CuZnCr4Se8 (F-43m) by r2SCAN meta-GGA => shear modulus 29.1 GPa, Young's modulus 77.7 GPa, Poisson ratio 0.34, density 5.62 g/cm³, hydrostatic bulk modulus 78.7 GPa, universal anisotropy index 0.02
FeGaV₃Se₈ (R3m) by r2SCAN meta-GGA => shear modulus 33.2 GPa, Young's modulus 83.7 GPa, Poisson ratio 0.26, density 5.61 g/cm³, hydrostatic bulk modulus 58.2 GPa, universal anisotropy index 0.62
CuFeCrO₄ (P4₁22) by r²SCAN+U => shear modulus 73.3 GPa, Young's modulus 193 GPa, Poisson ratio 0.32, density 5.38 g/cm³, hydrostatic bulk modulus 170 GPa, universal anisotropy index 0.52
Fe4RuAl5 (P4/mmm) by r2SCAN meta-GGA => shear modulus 101 GPa, Young's modulus 247 GPa, Poisson ratio 0.22, density 6.00 g/cm³, hydrostatic bulk modulus 146 GPa, universal anisotropy index 0.62